First-principles data

Within HSE06 on r2SCAN+rVV10 geometries, ZrO2 + 6.25 at.% Al (cation basis), orthorhombic Pbca, antipolar, with 1.56% of O sites empty to balance the dopant charge (in-plane lattice fixed to the polar phase's (001) plane at -3% biaxial strain, most stable orientation of this phase, one Zr30Al2O63 special quasirandom structure) (remark: not checked against measurements) is found to have an energy referenced to the polar Pca21 film of -46.4 meV per formula unit.

An As atom occupying a Hf lattice site (AsHf) in monoclinic HfO2 (charge -2, spin 1/2, about C1 symmetry, nucleus: O with 3 Hf at 2.04 to 2.14 Å, 3.31 Å from the atom with the most spin) was studied in DD-PBE0 on HSE06 geometries (remark: this charge is never the stable one), where its isotropic ¹⁷O HFCC equals -13.2 MHz, its anisotropic ¹⁷O hyperfine coupling constant b (A∥ = a + 2b) equals -3.02 MHz, its nuclear quadrupole coupling constant of ¹⁷O equals 0.89 MHz and its integrated spin magnetization in the atom's Voronoi volume equals 0.037 electrons.

Within LAK on r2SCAN geometries, an O atom (bonded to 2 In and 2 Ga; to 1 In and 2 Ga without the defect; 2.41 Å from the defect) at interstitial H (charge -1; as H on metal; nearest metals Ga at 1.6 Å, Ga at 1.8 Å, Ga at 2.6 Å, Zn at 2.7 Å and Zn at 3.4 Å) in low-density a-InGaZnO4 (ρ = 5.24 g/cm³) (remark: such values missed their lab check; a learned potential made the glass; usually not the lowest form at this charge) is found to have a NQCC C_Q for ¹⁷O of -1.73 MHz.

Within HSE06-D3(BJ)//r2SCAN+rVV10, the etch step (*Ge)(*GeH)(*Si)SiH + HF(g) → (*GeH)(*Si)SiHF + *GeH (HF breaking the Si-Ge back bond) on Si0.5Ge0.5(100)-(2×1), with one H on each dimer atom (at the Si that starts bonded to H at 1.49, Si at 2.36, Ge at 2.40 and Ge at 2.45 Å, whose 2.40 Å bond breaks, 1.22 nm² cell) (remark: not checked against measurements; one random arrangement of the alloy) is found to have a reactant adsorption energy (negative if bound) of -0.20 eV and a reaction energy from separated reactants to product of -0.21 eV.

Within (RPA+rSE)@PBEsol//r2SCAN+rVV10, the reaction HCl(g) → HCl(surface, split or whole) on pristine GaN(10-10) after adsorption of 4.1 HCl/nm² (0.99 nm² surface cell) (remark: not checked against measurements) is found to have an average ΔE of reaction over the coverage range from zero to the present coverage of -3.05 eV.

Sc on Al's site next to a vacancy of Al in alpha-Al2O3 [R-3c] (in the lowest form on its migration path) was studied in r2SCAN meta-GGA (remark: a rival form or path lies close; not checked against measurements), where its relaxation volume (charge state -3, electron reservoir at the VBM) equals 13.5 Å³ and its relaxation volume for q = -3, EF at the CBM equals -10.3 Å³.

Within harmonic transition-state theory on RPBE//rev-vdW-DF2, the reaction H2O* + O* → 2 OH* on Mo/Si-terminated tetragonal MoSi2(110) is found to have a 300 °C reverse rate constant per site at unit coverages, log10(k/s⁻¹) of 11.8.

the gas-phase oxidative-addition pathway from IrCl3 + H2 to IrH2Cl3 was studied in ωB97X-D3(BJ), where its Ir partial charge in the first reactant (Hirshfeld scheme) equals 0.28 e, its H–H distance of the second reactant's reacting bond equals 0.76 Å and its order of the reacting hydrogen-hydrogen bond in the second reactant from Mayer analysis equals 1.00.

A F atom occupying an As lattice site (FAs) in cubic BAs (neutral, F relaxed off-center) was studied in HSE06 hybrid DFT (remark: from a small supercell, whose images affect the defect strongly), where its on-site IFC of F (softest axis) equals 2.9 eV/Å², its intermediate principal on-site spring constant k_mid of fluorine equals 2.9 eV/Å² and its on-site force constant of F along the stiffest direction equals 25.5 eV/Å².

a Si dangling bond (backed by three C) near the interface of SiO2 on the polar faces of 4H-SiC (0.8 Å into the 4H-SiC from interface 1, the Si face, (0001), of 4H-SiC against SiO2, total charge 0, reaction: Si• + H2O → Si-OH + H) was studied in r2SCAN meta-GGA (remark: one path at one site in one model; the released atom ends up bonded, not free; not checked against measurements), where its ΔE‡ (forward) equals 1.20 eV, its reverse energy barrier equals 2.68 eV and its energy change of the reaction (products minus reactants) equals -1.48 eV.

Hf(NEtMe)4 adsorbed on bare W(110) (coverage 0.67 per nm², intact) was studied in r2SCAN+rVV10 (remark: this method missed its lab check), where its adsorption energy (negative if bound) equals -3.90 eV.

Within optB88-vdW//rev-vdW-DF2, the elementary step CH3CH2CH2CH* → CH3CH2CH2C* + H* at the Al/Rh-terminated (110) surface of RhAl (remark: the same calculation in rev-vdW-DF2 missed its lab check) is found to have an intrinsic activation energy of the surface step, from the adsorbed reactant of 0.61 eV.

a bilayer of H-WSTe (Te-W-S from the bottom) on MoSe2 sliding from AbA BaB to AbA CbC stacking (stacking notation starts at the bottom, capitals mark anions, common in-plane lattice imposed on the layers) was studied in DFT-LDA (remark: not checked against measurements), where its lattice const. equals 3.272 Å, its change in the electrostatic potential jump, upper minus lower vacuum equals 7.5 mV, its reversible 2D polarisation P⊥ (half the absolute change in perpendicular dipole moment per unit area) equals 0.033 pC/m, its sliding energy barrier from AbA BaB stacking equals 55.54 meV per unit cell, its interlayer slip barrier per unit area from the AbA BaB-stacked structure equals 5.990 meV/Å² and its sliding energy barrier from AbA CbC stacking equals 0.42 meV per unit cell.

Within r2SCAN+rVV10, pseudomorphic Ti on Pd(110) (remark: this method missed its lab check on wetting; the program warned about an electronic state; the slab's magnetism may be an artefact) is found to have a formation energy per atom of monolayer 1 relative to the unstrained bulk metal (negative = wetting) of -1.22 eV, a Δγ = (EML/sub − E_sub − N E_bulk)/A of -1.83 J m⁻² and a −E_ads per atom for the first monolayer, relative to free atoms (positive = bound) of 6.10 eV.

A Ti atom occupying a Ni lattice site (TiNi) in NiSi [Pnma] was studied in r2SCAN meta-GGA, where its ΔV_rel, 192-site supercell equals 8.9 Å³, its shortest defect–Si distance equals 2.41 Å, its off-center displacement of the Ti defect atom equals 0.21 Å and its QTAIM charge of the Ti defect atom equals 1.25 e.

AlCl/Mo(111) was studied in optB88-vdW//rev-vdW-DF2 (remark: the same calculation in rev-vdW-DF2 missed its lab check on binding energies; some starts fell apart, so it may be short-lived), where its adsorption free energy in the harmonic approximation at 200 °C and 10 Pa equals -2.20 eV, its adsorption free energy in the harmonic approximation at 300 °C and 10 Pa equals -1.96 eV and its adsorption free energy in the harmonic approximation at 400 °C and 10 Pa equals -1.72 eV.

A Zr atom occupying a Ga lattice site (ZrGa) in 3C-GaP was studied in DD-RSH-CAM (remark: this method missed its lab check on levels), where its ZPL position for hole capture by a center of charge 0 equals 1.39 eV, its relaxation energy E_rel (hole capture, initial charge 0) equals 0.12 eV, its Eem (radiative h⁺ capture, initial charge 0) equals 1.28 eV and its emission linewidth at 300 K for hole capture by the 0 charge state equals 0.18 eV.

Within ωB97M-V/C-PCM//B3LYP-D4, the aqueous cleavage of the Sn-O bond of Sn(OH)3-OZn(OH)(H2O)2 (a cluster model of an oxide of In, Ga, Zn or Sn, such as IGZO or ITO) by F⁻ (3 additional explicit waters, etchant concentration 1 mol/L, via initial coordination of the entering group to the metal) (remark: this method missed its lab check; the metal has fewer neighbors than in many solids, so may react far more easily than its film; the metal may hold too few waters; ωB97M-V's barriers on metals are below measured ones; forms with a further bridge, which can be much lower, were left out) is found to have a ΔG‡ at 25 °C (maximum rise in G from the reactants or any prior minimum) of 51.6 kJ mol⁻¹ and a log10(k_Eyring/s⁻¹) per bond at 25 °C with 1 mol/L etchant of 3.8.

Within LAK on r2SCAN geometries, a Ga atom (bonded to 4 O; 2.72 Å from the defect) at interstitial H (charge +1; as a hydroxyl; nearest metals Zn at 2.5 Å, Zn at 2.6 Å, Ga at 2.7 Å, In at 2.7 Å and In at 2.9 Å) in amorphous phase of In-Ga-Zn-O with 2:2:1 cation stoichiometry (remark: such values missed their lab check; a learned potential made the glass) is found to have a ⁷¹Ga quadrupole coupling C_Q (eQV_zz/h) of 24.6 MHz.

gaseous IrHCl3⁻ (singlet, anion of: trichlorohydridoiridium) was studied in ωB97X-D3(BJ), where its iridium–hydrogen distance equals 1.523 Å, its shortest Ir–Cl bond length (central atom to ligand) equals 2.238 Å, its maximum Ir–Cl distance (central atom to ligand) equals 2.322 Å, its minimum Cl-Ir-Cl angle equals 96 °, its ∠(Cl–Ir–Cl)_max equals 166 ° and its minimum bond angle θ(Cl–Ir–H) equals 93 °.

A surface Ir atom (bonded to 9 Ir, and to Cl of the adsorbate; 1.2 Å below the adsorbate-free surface's top heavy atom) beside intact adsorbed AlCl3 on Ir(111)-(2×2) with 0.25 ML of O in fcc sites (at a coverage of 0.98/nm²) was studied in r2SCAN on r2SCAN+rVV10 geometries, where its ground-state QTAIM charge of Ir equals 0.08 e and its Bader charge of Ir with the core hole (hole charge included) equals -0.09 e.

Within a collision-limit estimate on ωB97M(2)//PBE0-D3(BJ), the gas-phase reaction ZrBr(OMe)3 → ZrBr(OMe)2 + OMe (remark: not checked against measurements) is found to have a log10 of an upper bound on the high-pressure rate constant in s⁻¹ at 200 °C of -33.0, a log10 of an upper bound on the high-pressure rate constant in s⁻¹ at 300 °C of -23.8 and a log10 of an upper bound on the high-pressure rate constant in s⁻¹ at 400 °C of -17.4.

Within LAK on r2SCAN geometries, an O atom (neighbours Zn at 1.93 Å (which has 3 O), Zn at 1.97 Å (4 O), Zn at 1.98 Å (3 O), Zn at 2.07 Å (4 O); 6.03 Å from the defect) at an O vacancy holding one H (charge 0; as H on metal; the missing O was bonded to 1 In, 1 Ga and 2 Zn; nearest metals Zn at 1.9 Å, Ga at 2.0 Å, In at 2.1 Å, Zn at 2.3 Å and Zn at 3.4 Å) in amorphous phase of In-Ga-Zn-O with 1:1:2 cation stoichiometry (remark: not checked against measurements; a learned potential made the glass; it may ionize in a larger cell; this form is never the stable one in HSE06) is found to have a ¹⁷O Fermi contact term of -54.8 MHz, a ¹⁷O HFC tensor principal value of least magnitude of -47.0 MHz, an intermediate-magnitude principal value of the ¹⁷O hyperfine tensor of -47.2 MHz and a principal ¹⁷O hyperfine coupling constant of largest magnitude of -70.1 MHz.

Be4B [P4/nmm] (at the r2SCAN equilibrium geometry) was studied in r2SCAN meta-GGA, where its areal ballistic conductance for transport normal to the (001) plane equals 0.296 ×10¹⁵ S/m², its areal ballistic conductance for transport normal to the (100) plane equals 0.597 ×10¹⁵ S/m², its areal ballistic conductance for transport normal to the (110) plane equals 0.598 ×10¹⁵ S/m², its areal ballistic conductance for transport normal to the (101) plane equals 0.573 ×10¹⁵ S/m² and its areal ballistic conductance for transport normal to the (111) plane equals 0.577 ×10¹⁵ S/m².